formula, symmetry, method, elastic tensor component C13 [GPa], elastic tensor component C33 [GPa], elastic tensor component C44 [GPa], largest on-site spin moment [μ_B], Poisson's ratio (Hill), longitudinal sound velocity vl (polycrystalline) [km/s]
TaCo4Al3, I4/mmm, PBEsol, 152.0, 305.5, 133.7, 0.579, 0.274, 6.360